DFT results

Compound, Space group, Method, Result
Zr5Ge3N, P63/mcm, DFT (r2SCAN), absolute value of the nuclear quadrupole coupling constant of nitrogen 0.576 MHz; highest N NQR frequency 0.432 MHz
antifluorite ReK2Br6, Fm-3m, r2SCAN+rVV10, absolute value of the nuclear quadrupole coupling constant of bromine 227 MHz; highest Br NQR frequency 114 MHz
Ga4Au3Ba, P4/mmm, DFT (r2SCAN), absolute value of the nuclear quadrupole coupling constant of gallium 14.8 MHz; highest Ga NQR frequency 8.09 MHz
Pd4MgLa2Ge3, P-4m2, DFT (r2SCAN), absolute value of the nuclear quadrupole coupling constant of magnesium 5.14 MHz; highest Mg NQR frequency 1.54 MHz
CrCaOTe2, C2/m, DFT (r2SCAN), absolute value of the nuclear quadrupole coupling constant of oxygen 1.95 MHz; highest O NQR frequency 0.585 MHz
Rh3TiHf2, Immm, DFT (r2SCAN), absolute value of the nuclear quadrupole coupling constant of titanium 11.0 MHz; highest Ti NQR frequency 2.17 MHz
ThCu2Ba2Te5, C2/m, r2SCAN+rVV10, absolute value of the nuclear quadrupole coupling constant of copper 5.44 MHz; highest Cu NQR frequency 2.79 MHz; EFG Vzz (Th) -14.6 ×10²¹ V/m²; (Vxx − Vyy)/Vzz at the Th site 0.49; absolute value of the nuclear quadrupole coupling constant of thorium 1097 MHz; highest Th NQR frequency 316 MHz
Ti3MnRh2Ga3, P-62m, DFT (r2SCAN), absolute value of the nuclear quadrupole coupling constant of gallium 19.3 MHz; highest Ga NQR frequency 9.85 MHz
InBeRbF6, P21/m, DFT (r2SCAN), absolute value of the nuclear quadrupole coupling constant of beryllium 0.170 MHz; highest Be NQR frequency 0.092 MHz; EFG Vzz (In) -4.76 ×10²¹ V/m²; (Vxx − Vyy)/Vzz at the In site 0.37; absolute value of the nuclear quadrupole coupling constant of indium 88.9 MHz; highest In NQR frequency 14.7 MHz
SrSbS3, C2/m, r2SCAN+rVV10, absolute value of the nuclear quadrupole coupling constant of antimony 250 MHz; highest Sb NQR frequency 72.6 MHz
TiNiZnO4, Imma, r2SCAN+U, absolute value of the nuclear quadrupole coupling constant of nickel 13.5 MHz; highest Ni NQR frequency 6.78 MHz; EFG Vzz (Ti) -4.54 ×10²¹ V/m²; (Vxx − Vyy)/Vzz at the Ti site 0.51; absolute value of the nuclear quadrupole coupling constant of titanium 27.1 MHz; highest Ti NQR frequency 5.66 MHz
Ce2LaO4I, P4/mmm, r2SCAN+U, absolute value of the nuclear quadrupole coupling constant of oxygen 0.712 MHz; highest O NQR frequency 0.213 MHz; EFG Vzz (I) -2.11 ×10²¹ V/m²; (Vxx − Vyy)/Vzz at the I site 0.00; absolute value of the nuclear quadrupole coupling constant of iodine 35.2 MHz; highest I NQR frequency 10.6 MHz
NiThSiH, P3m1, DFT (r2SCAN), absolute value of the nuclear quadrupole coupling constant of nickel 10.1 MHz; highest Ni NQR frequency 5.04 MHz; EFG Vzz (Si) 1.09 ×10²¹ V/m²; (Vxx − Vyy)/Vzz at the Si site 0.00; EFG Vzz (H) 0.18 ×10²¹ V/m²; (Vxx − Vyy)/Vzz at the H site 0.00
Ta2ScSr3O9, P-3m1, DFT (r2SCAN), absolute value of the nuclear quadrupole coupling constant of tantalum 74.2 MHz; highest Ta NQR frequency 15.9 MHz
Zn6CuCa2, P-3m1, DFT (r2SCAN), absolute value of the nuclear quadrupole coupling constant of copper 1.01 MHz; highest Cu NQR frequency 0.503 MHz; EFG Vzz (Zn) -1.56 ×10²¹ V/m²; (Vxx − Vyy)/Vzz at the Zn site 0.72; absolute value of the nuclear quadrupole coupling constant of zinc 4.60 MHz; highest Zn NQR frequency 1.28 MHz
Al2Mg9Ba, I41/amd, DFT (r2SCAN), absolute value of the nuclear quadrupole coupling constant of aluminum 3.72 MHz; highest Al NQR frequency 1.06 MHz